Crystal	Space group	Case	Theory	Remark	Result
SrNiH$_6$	#166	neutral hydrogen vacancy, 32-atom cell	DFT-r2SCAN	-	average displacement of first-nearest-neighbor atoms away from the defect site -0.068 Å; largest displacement of a host atom 0.978 Å
Pd4CuSn	C2/m	(010) surface, 12.9 Å film	DFT-PBEsol	-	vacuum work function 4.7 eV
CuHgInTe$_3$	#8	(010)-oriented surface, 11.1 Å film	MGGAC	-	ionization potential (IP) 5.1 eV
Ba$_2$Sr$_6$Mg	#71	-	PET-MAD-S 1.6 (machine-learned potential)	-	incompressibility 14 GPa
β-Ti$_3$Au	#223	-	rMS-RPBEl	-	D(E) averaged from about 0.4 eV below to about 0.4 eV above E$_F$ 1.033 states/eV per atom
BeZnGe$_2$As$_4$	#82	-	WC	-	atomic volume 21 A^3/atom
Ta$_2$WSe$_2$Te$_4$	#156	neutral tantalum on the tellurium site (site 3 of 4), 36-atom cell, from the pure elements	rVV10	-	defect formation enthalpy ΔH$_f$ 2.4 eV
wurtzite-derived BeSiN$_2$	-	bismuth on the silicon site, 1 in 16	DFT-r2SCAN	-	lattice constant a 5.023 Å; lattice constant b 5.785 Å; cell length c 4.719 Å; average nearest-neighbor distance at the 4-coordinate dopant site 2.131 Å; volume change per atom 2.823 %
Ti3TaMo8	Immm	(001) surface, 9.5 Å film	EAM (force field)	-	surface energy σ 2.5 J m-2
ErPdCu$_4$	#216	nickel on the palladium site, 1 in 4	HISS	-	D(E) averaged from about 0.4 eV below to about 0.4 eV above E$_F$ 0.364 states/eV per atom; spin polarization P close to the Fermi level 8.61 %; net spin magnetization integrated over the cell 13.81 μB; highest spin moment of any atom 3.104 μB
Zr$_3$Ir$_2$AuAl$_3$	#189	-	vdW-DF-cx	doubtful: it includes the strain energy of another functional's geometry	formation enthalpy -0.8 eV per atom
LaRuCo$_2$	#160	(11$\bar{2}$0)-oriented surface, 8.3 Å film	DFT-PBEsol	-	vacuum work function 3.7 eV